First-principles data

According to DFT-r2SCAN, B on Si's site next to interstitial Na in diamond cubic Si (Fd-3m) (charge 0, C3v symmetry, atom: the defect's B, with 4 Si and 1 Na as neighbours) has an Einstein frequency along the stiffest axis (all other atoms fixed) of 640 1/cm, a middle principal Einstein frequency of the atom with the rest of the lattice held fixed of 474 1/cm and a ν̃_E (softest axis, all other atoms fixed) of 468 1/cm.

At the DFT-r2SCAN level, Al_Si-H_i in 4H-SiC (4H polytype, charge 0, Cs symmetry, atom: the defect's H, with 1 C and 1 Al as neighbours) shows an Einstein frequency along the stiffest axis (all other atoms fixed) of 2881 1/cm, a middle principal Einstein frequency of the atom with the rest of the lattice held fixed of 1249 1/cm and a ν̃_E (softest axis, all other atoms fixed) of 634 1/cm.

According to DFT-r2SCAN, N_O in alpha-Al2O3 (charge +2, C1 symmetry, atom: the defect's N, with 1 O and 3 Al as neighbours) has an Einstein frequency along the stiffest axis (all other atoms fixed) of 701 1/cm, a middle principal Einstein frequency of the atom with the rest of the lattice held fixed of 582 1/cm and a ν̃_E (softest axis, all other atoms fixed) of 429 1/cm.

At the DFT-r2SCAN level, Si_Hf-H_i in ferroelectric orthorhombic HfO2 (charge +1, C1 symmetry, atom: the defect's Si, with 6 O and 1 H as neighbours) shows an Einstein frequency along the stiffest axis (all other atoms fixed) of 514 1/cm, a middle principal Einstein frequency of the atom with the rest of the lattice held fixed of 467 1/cm and a ν̃_E (softest axis, all other atoms fixed) of 433 1/cm.

At the DFT-r2SCAN level, Al_Si-As_Si in alpha-quartz SiO2 (charge 0, C1 symmetry, atom: the defect's Al, with 4 O as neighbours) shows an Einstein frequency along the stiffest axis (all other atoms fixed) of 592 1/cm, a middle principal Einstein frequency of the atom with the rest of the lattice held fixed of 590 1/cm and a ν̃_E (softest axis, all other atoms fixed) of 484 1/cm.

At the HSE06 at r2SCAN's lattice level, C_N-P_Si in beta-Si3N4 (charge +1, Cs symmetry, atom: the defect's C, with 1 P and 2 Si as neighbours) shows an Einstein frequency along the stiffest axis (all other atoms fixed) of 914 1/cm.

According to DFT-r2SCAN, O_i-O_i in β-Ga2O3 (C2/m) (charge -2, Ci symmetry, atom: one of the defect's two O, with 1 O and 2 Ga as neighbours) has an Einstein frequency along the stiffest axis (all other atoms fixed) of 809 1/cm, a middle principal Einstein frequency of the atom with the rest of the lattice held fixed of 618 1/cm and a ν̃_E (softest axis, all other atoms fixed) of 275 1/cm.

At the DFT-r2SCAN level, Na_Cu-H_i in cuprite Cu2O (charge 0, C1 but nearly Cs symmetry, atom: the defect's H, with 3 Cu and 1 Na as neighbours) shows an Einstein frequency along the stiffest axis (all other atoms fixed) of 1159 1/cm, a middle principal Einstein frequency of the atom with the rest of the lattice held fixed of 805 1/cm and a ν̃_E (softest axis, all other atoms fixed) of 744 1/cm.